amorphous SiO2 surface with 4.1 OH groups per nm², band of the Si-O stretch of OH bonded to Si (mixed with the motion of the slab's own bonds; 2 modes per cell) at the reacting site after the step O-H* + O-SiMe2(NMe2)* → (O)2SiMe2* + HNMe2 (earlier: SiMe2(NMe2)2 binds at O-H and loses NMe2 as HNMe2), simulation cell of 1.5 nm² | PBEsol (remark: one small patch, and a learned potential made the glass; the product may have lower forms) | mean bond length ⟨r⟩ of the stretching bonds: 1.619 Å